| formula | symmetry | system | method | remark | result |
|---|---|---|---|---|---|
| monoclinic AuBiO2 | P2_1/m | - | Meep, on r2SCAN with the gap of HSE06 | - | efficiency of a flat lens's zone at 633 nm 71.2 % |
| trigonal TiGdSbO6 | P312 | temperature: 300, mass of: Sb, mass: 180.9 | Boltzmann equation in r2SCAN, with Sb's mass set to 180.9 | without scattering by spins | lattice thermal conductivity along b at 300 K by the Boltzmann equation in r2SCAN, with one element's mass changed 7.17 W/(m K); lattice thermal conductivity along c at 300 K by the Boltzmann equation in r2SCAN, with one element's mass changed 6.03 W/(m K) |
| monoclinic HgCu2SiSe3S | Cm | - | HSE06 hybrid DFT | - | calculated band gap 1.1 eV |
| trigonal AlSiTe3 | P-31m | - | DD-r2SCANH with spin-orbit coupling | - | excess of the least direct gap over the band gap by DD-r2SCANH 0.18 eV |